r2SCAN+U run on KPb2MgZnV3O12 in Ibca finished: enthalpy of formation = -2.3 eV per atom
PBEsol run on ZrMoGe in I4/mmm finished: rigidity modulus = 46 GPa, elastic modulus = 128 GPa
ensemble Monte Carlo (on r2SCAN's valleys corrected by HSE06) run on AgHg2GaS4 in I-42m, bands: hse06, direction: fastest, kelvin: 300, field: 100, length: 50 finished: transient electron drift velocity averaged over the initial 50 nm at 100 kV/cm = 3.20 10⁷ cm/s, electron mobility parallel to the electric field (Monte Carlo) = 670 cm²/Vs
r²SCAN run on AlWSiON3 in P3m1 finished: ρ = 6.51 g cm⁻³, decomposition energy (negative if stable) = 32 meV per atom, energy of cohesion = 6.33 eV per atom